Simulation summary

- NaPd3Si2 in Imm2, No. 44, r2SCAN structure, axes c < a < b: HSE ⟨vF⟩ 6.71 ×10⁵ m/s
- the reaction SiF2I* → SiF2* + I* on Si-terminated hexagonal MoSi2(10-11): RPBE//rev-vdW-DF2 (remark: the surface itself rearranges) activation barrier relative to the adsorbed reactant 0.38 eV
- Σ75 (7-51)[11-2] symmetric tilt grain boundary in CsCl-type NiAl: r²SCAN (remark: not checked against measurements; may depend on the cell's size) grain boundary energy per unit area 1.335 J/m², excess volume per area, ΔV/A 0.32 Å
- Al3Zr in Pm-3m, No. 221, 0.2 at.% excess Al: PBEsol + dilute-defect thermodynamics (remark: the same calculation in r2SCAN missed its lab check on diffusion in compounds; a lower path may exist) total effective activation energy for diffusion by vacancy pairs (divacancies) at 300 °C, formation plus migration 3.30 eV
- aqueous cleavage of the Si-O bond of Si(OH)2(O⁻)-OSiH3 (a cluster model of SiO2 in an alkali) by HF2⁻, 3 further explicit waters, etchant at 1 mol/L, associative path: ωB97M-V/SMD//B3LYP-D4 (remark: this method missed its lab check; continuum solvation is poor at so high a charge) Gibbs free energy of association of the separated reactants into the reactant complex at 25 °C -32.0 kJ mol⁻¹, ΔG of TS1 for Si-F bond formation at 25 °C with respect to the separate reactants 2.5 kJ mol⁻¹, ΔG(separated reactants → intermediate adduct) at 25 °C -12.8 kJ mol⁻¹, relative free energy of TS2 at 25 °C (Si-O cleavage, separated reactants taken as zero) 24.5 kJ mol⁻¹, Gibbs free energy change from the separated reactants to the product complex at 25 °C -14.6 kJ mol⁻¹
- pseudomorphic V on single-layer MoS2: r²SCAN+rVV10 minor principal misfit strain against its own bcc (110) (+ tensile, − compressive) 6.6 %, upper principal value of the misfit strain tensor, reference own bcc (110) (tension positive) 30.6 %, in-plane misfit strain with respect to fcc (111) of the same atomic volume (positive in tension) 19.7 %
- reduced-density amorphous InGaZnO4 (ρ = 5.24 g cm⁻³), Ga atom (bonded to 4 O; 3.96 Å from the defect) at an O vacancy holding two H (charge 0; as two H on metals; the missing O was bonded to 2 Ga and 2 Zn; nearest metals Ga at 1.8 Å, Zn at 2.1 Å, Ga at 2.7 Å, Zn at 2.7 Å and Zn at 3.6 Å): r²SCAN (remark: not checked against measurements; a learned potential made the glass; includes a lasting rearrangement of the glass; with the core hole its sign may differ) initial-state Ga 1s core-level binding energy shift relative to the Ga average in the defect-free film -0.08 eV, ΔEB(Ga 1s, initial state) with respect to the same site in the defect-free cell -0.14 eV
- bare Mo(110) slab, surface Mo atom (bonded to 10 Mo, and to N of the adsorbate; level with the adsorbate-free surface's top heavy atom) beside intact adsorbed trisilylamine, coverage 0.89 per nm²: r²SCAN on r²SCAN+rVV10 geometries (remark: partly dissociated, with a bond stretched by over 18%; at best metastable, as a reacted form is lower) ground-state QTAIM charge of Mo 0.32 e, Bader charge of Mo with the core hole (hole charge included) -0.18 e
- Ru(0001) (clean surface), reaction C3H8ClSi* + H2 → SiMe3Cl + H* at a full inhibitor layer of chlorotrimethylsilane (bound by SiMe3Cl → SiC3H8Cl* + ½ H2; 1.9 per nm²), 1.57 nm² cell, gas at 10 Pa: transition-state theory on r²SCAN+rVV10 (remark: this method missed its lab check on layers' densities and losses; a barrierless path may exist; a higher saddle may lie on the way; some of the layer's molecules broke further as it was packed; the reference surface relaxed to a lower form; the surface rearranged as it relaxed) base-10 logarithm of the reactive sticking coefficient, 250 °C -5.6
- bare Co(0001), reaction Mo(C6H6)2 → Mo(C6H6)* + C6H6*, 0.84 nm² cell: r²SCAN+rVV10 (remark: crowded by its periodic images; the saddle covers only part of the step) transition-state Bader charge of the reacting Mo atom 0.85 e
- cyclo[C(CHC)CHCHCHCH] surface species on rhodium (111): rev-vdW-DF2 (remark: this method missed its lab check) formation energy w.r.t. CH4(g) + H2(g) 6.05 eV
- Si/C co-substituted wurtzite AlN (4.17% of cation sites Si, 4.17% of anion sites C), stress-free, one quasi-random Al46Si2C2N46 cell: r²SCAN+rVV10 (remark: this method missed its lab check) electromechanical coupling factor kt² 6.7 %